First-principles data

Compound & Symmetry & Case & Functional & Remark & Result \\
\hline
gas-phase dissociative ionization e⁻ + GaCpCl2 → GaCl2⁺ + Cp + 2 e⁻ & - & - & r2SCAN-D4//ωB97X-D3(BJ) & not checked against measurements & thermodynamic threshold (T = 0 K) 10.77 eV \\
α-AlF$_{3}$ & - & substitutional W on the Al site (W$_\text{Al}$) & HSE06 hybrid DFT & a further charge may be stable & lowest stable charge state q -2 e \\
GaAs & F$\bar{4}$3m & interstitial Na at the (111) extrinsic stacking fault, charge state +1, relative to its most stable bulk site on the lower-energy side of the polar fault & HSE06 on r2SCAN geometries (VASP) & not checked against measurements; uncertain by about 0.005 eV from the potential step across the fault & defect site energy at a distance of 0.4 Å from the central plane of the fault in the anion-face direction (coordination: 4 Ga, 6 As) -0.026 eV; relative energy of the site coordinated by 3 As and 3 Ga atoms, 3.2 Å from the fault centre towards the cation-terminated face -0.443 eV \\
ZrO$_{2}$:Sc (6.25 cat%) in the monoclinic P21/c phase with compensating V_O on 1.56% of sites & - & epitaxial constraint: polar phase (001), biaxial strain -3%, orientation of lowest energy for this phase, 1 SQS, Zr$_{30}$Sc$_{2}$O$_{63}$ & GGA-PBEsol & not checked against measurements & shortest axis of the pseudocubic unit cell 4.898 angstrom; second-longest pseudocubic lattice parameter 5.089 angstrom; longest pseudocubic lattice constant 5.418 angstrom \\
the reaction CNH2* → NH2* + C* on Si-terminated NiSi2(111) & - & - & rev-vdW-DF2 & - & C–N distance in the transition state, breaking bond 2.29 angstrom; imaginary frequency of the transition state (magnitude, rigid slab) 306 cm-1; net atomic Bader charges summed over the adsorbate in the transition state -1.99 e; E$_{ZPE}$(TS) − E$_{ZPE}$(IS) -0.08 eV \\
Au in fcc Cu: grain-boundary diffusion, Σ9 (221)[1$\bar{1}$0] symmetric tilt & - & - & r2SCAN meta-GGA & this method missed its lab check & E(substitutional Au) − E(most stable Au state there) 0.00 eV; ΔE(Au_Cu–V_Cu) vs. the lowest-energy Au configuration there 0.20 eV; excess energy of interstitial or interstitialcy Au over the most favorable Au state there 0.91 eV \\
amorphous Ga-Zn mixed oxide with a molar Ga-to-Zn ratio of 2:1 & - & Ga atom (bonded to 4 O; 3.23 Å from the defect) at an O vacancy holding two H (charge +2; as one H on metal and a hydroxyl; the missing O was bonded to 3 Ga; nearest metals Ga at 1.6 Å, Ga at 2.0 Å, Ga at 2.3 Å, Zn at 3.1 Å and Ga at 3.2 Å) & r2SCAN meta-GGA & not checked against measurements; a learned potential made the glass; without the cell's charged background, about 0.2 eV higher per unit of positive charge; with the core hole its sign may differ & initial-state Ga 1s core-level binding energy shift relative to the Ga average in the defect-free film 0.35 eV; initial-state gallium 1s core-electron binding energy minus that of the same atom without the defect 0.60 eV \\
vacant O site with 2 hydrogen atoms introduced, located close to where amorphous Al$_{2}$O$_{3}$ meets the (001) face of bixbyite In$_{2}$O$_{3}$ & - & at a depth of 1.2 Å in amorphous Al$_{2}$O$_{3}$ from interface 1 & HISS & one site in one model; the passivant doesn't stay bonded at the defect; includes a wider rearrangement of the stack; its depth differs with its charge; the same calculation in HSE06 missed its lab check & charge-transition level (+4/+2) above the valence band edge of bixbyite In$_{2}$O$_{3}$ 3.48 eV \\
α-quartz SiO2 & P3221 & interstitial Al, with the pure elements as reservoirs & rev-vdW-DF2 with HSE06 band edges & a lower state may be missing; not checked against measurements & formation energy for E$_{F}$ in the middle of the band gap 1.91 eV; thermodynamically stable charge state at E$_{F}$ = E$_{VBM}$ + E$_{g}$/2 1 e \\
the reaction CO* → C* + O* on Ru(10-15) precovered with 8.9 CO per nm² & - & 1.35 nm² cell & r2SCAN+rVV10//rev-vdW-DF2 & not checked against measurements; the layer rearranges into a higher form than its reference, and a lower one may exist; the search may have missed a lower arrangement of the layer & energy of reaction with all species adsorbed separately 0.12 eV \\
cubic Y$_{2}$O$_{3}$ & - & O interstitial (O$_\text{i}$), charge -1, spin 1/2, about C1 symmetry, nucleus: Y with 6 O at 2.24 to 2.32 Å, 3.96 Å from the atom with the most spin & HSE06 hybrid DFT & this charge is never the stable one & ∫(ρ↑ − ρ↓) dV over the atom's Voronoi cell 0.001 electrons; p-orbital spin population in the atom's PAW sphere 0.002 electrons; f-orbital spin population in the atom's PAW sphere 0.001 electrons \\
gas-phase reaction MoI4 + NH3 → MoI3(NH2) + HI & - & - & ωB97M-V//PBE0-D3(BJ) & not checked against measurements; the barrier from the reactants' complex may be much higher & enthalpy of activation at 298 K (one step, relative to separated reactants) 74.8 kJ mol⁻¹; single-step activation free energy from separated reactants at 298 K and 1 bar 112 kJ mol⁻¹; single-step activation free energy from separated reactants at 500 K and 1 bar 139 kJ mol⁻¹; single-step activation free energy from separated reactants at 700 K and 1 bar 165 kJ mol⁻¹ \\
dissociative electron capture by BBr to give B + Br⁻ in the gas phase & - & - & PBE0-D3(BJ)//ωB97X-D3(BJ) & not checked against measurements & thermodynamic threshold (T = 0 K) 1.15 eV \\
dissociation of adsorbed CH$_{3}$NCH$_{2}$CHN(CH$_{2}$)CH$_{3}$ into adsorbed CH$_{3}$N(CH$_{2}$)CHCHNCH$_{3}$ and H on the Co/Si-terminated CoSi(100) surface & - & - & optB88-vdW//rev-vdW-DF2 & the same calculation in rev-vdW-DF2 missed its lab check & barrier height from the adsorbed reactant to the transition state 1.12 eV \\
isolated neutral Y–Tl atom pair & - & unrestricted formalism, lowest electronic state obtained & scalar-relativistic r2SCAN & - & ⟨S²⟩ at 2.4 Å 2.49; ⟨S²⟩ at 2.6 Å 2.44 \\
gas-phase dissociation MoCp(NO) → MoCp + NO & - & - & B2GP-PLYP-D3(BJ)//ωB97X-D3(BJ) & not checked against measurements; a ground state's spin is unsure & bond strength (BDE, 0 K) 3.25 eV \\
amorphous In-Ga mixed oxide with a molar In-to-Ga ratio of 2:1 & - & Ga atom (bonded to 4 O; 3.62 Å from the defect) at an O vacancy (charge 0; the missing O was bonded to 1 In and 2 Ga; nearest metals In at 1.7 Å, Ga at 1.8 Å, Ga at 2.5 Å, Ga at 3.3 Å and In at 3.4 Å) & HSE06 on r2SCAN geometries & such values missed their lab check; a learned potential made the glass; includes a lasting rearrangement of the glass & NQCC C_Q for Ga-71 18.8 MHz \\
ferroelectric Pca2_1 Hf$_{0.5}$Zr$_{0.5}$O$_{2}$(001) film sandwiched between Ti-terminated TiN(111) electrodes under short-circuit conditions & - & film thickness 8 cation planes, ordered cation arrangement, misfit strain taken up by rock-salt TiN, sharp interfaces, no domain walls, P measured from cubic fluorite & r2SCAN+rVV10 & not checked against measurements; the film became distorted at an interface & mid-film out-of-plane polarization as a fraction of the bulk value 90 % \\
gaseous ZnH(SiMe3) & - & name: hydrido(trimethylsilyl)zinc & PBE0-D3(BJ)//ωB97X-D3(BJ) & not checked against measurements & vertical IP 8.40 eV; ionization energy (adiabatic) 7.81 eV \\
diamond (C) & - & substitutional Cd dopant (Cd$_\text{C}$), net charge: +1, unpaired electrons: 3, free-carrier scattering omitted & PBEsol (partly with r2SCAN force constants) + T-matrix and Boltzmann transport & the same calculation in r2SCAN missed its lab check on dopants that give free carriers; leaves out scattering by the defect's spin or reorientation; rough, as it's largely extrapolated to long waves; from a small supercell, whose images affect the defect strongly & lattice thermal conductivity (LTC) with 1 × 10^21 defects/cm^3 at room temperature 113 W/m·K \\
CuBe2 & Fd-3m & averaged over orientations, single crystal with fully diffuse surfaces & RPBE + a Boltzmann size-effect model & not checked against measurements; its bulk resistivity comes from a calculation that missed its lab check & resistivity of a 5 nm wide square wire at 295 K 31.1 μΩ cm; resistivity of a 10 nm wide square wire at 295 K 18.4 μΩ cm; resistivity of a 20 nm wide square wire at 295 K 11.9 μΩ cm; resistivity of a 50 nm wide square wire at 295 K 7.91 μΩ cm \\
indium-doped 4H-SiC (P6_3mc) containing 1.0×10²¹ cm⁻³ of substitutional In_Si (2.08% of that sublattice) & - & periodic supercell, dopant charge state q = 0, h site next to 4 C, undoped r2SCAN cell parameters, site point group 3m, SOC not included & TASK on r2SCAN geometries & not checked against measurements; another form is close in energy, and other methods may prefer it; one dopant per cell can't show mixed charge states & number of free holes per dopant atom 1 \\
reaction Ni(EtCp)* → Ni(cyclo[C(CHCH3)CHCHCHCH])* + H* on Ni-terminated δ-Ni2Si(100) (axes b < a < c) & - & - & harmonic transition-state theory on RPBE//rev-vdW-DF2 & the barrier may be too low, as DFT didn't follow the whole path & log10 of the forward rate constant in s⁻¹ at 200 °C 10.2; log10 of the forward rate constant in s⁻¹ at 300 °C 10.7; log10 of the forward rate constant in s⁻¹ at 400 °C 11.0; log10 of the reverse rate constant in s⁻¹ at 300 °C, per site at unit coverages 9.0 \\
otherwise hydrogen-covered silicon (001)-(2×1) surface & - & reaction SiH3* + H* → SiH2* + H2(g) (elimination from an adsorbed fragment; the group's H leaves with the other site's H, and its Si atom bonds to that site) at neighbouring atoms of two dimers in one row (Si-SiH3 and Si-H), surface cell area 2.36 nm² & transition-state theory on ωB97M-V//r2SCAN+rVV10 with a CCSD(T) cluster correction & not checked against measurements & log10 of the rate constant in s⁻¹ at 400 °C -13.2; log10 of the rate constant in s⁻¹ at 600 °C -7.3; log10 of the rate constant in s⁻¹ at 800 °C -3.5; log10 of the rate constant in s⁻¹ at 1000 °C -1.0 \\